First-principles data

Within r2SCAN+rVV10, a free-standing (-111) film of 6 cation layers cut from monoclinic (P21/c) HfO2 (bare, doped with 1 Zr for Hf per 44 Å² cell, dopants in the middle layers) (remark: not checked against measurements) is found to have a solution energy (taking up monoclinic ZrO2 and giving off monoclinic HfO2) of 0.007 eV per Zr and a magnitude of the change in the vacuum-level step ΔE_vac due to doping of 0.03 eV.